Calculated properties

| Crystal | Symmetry | Functional | Result |
|---|---|---|---|
| VIr2Ga | Fm-3m | GGA-PBEsol | lowest ω_opt(Γ) (< 0 if imaginary) 115.6 cm-1 |
| Ba2SnOS3 | Immm | HSE06 hybrid DFT | cell volume per atom 24.1 Å3/atom |
| Sc2AsPO6 | R3m | r2SCAN meta-GGA | cell volume per atom 14.4 Å3/atom |
| CdHgZn2S4 | P3m1 | GGA-PBEsol | single-crystal elastic constant C13 47.97 GPa; single-crystal elastic constant C33 128.8 GPa; single-crystal elastic constant C44 18.82 GPa; Poisson's ratio (Hill) 0.350; polycrystalline P-wave velocity 4.229 km s⁻¹; isotropic aggregate V_S 2.034 km s⁻¹ |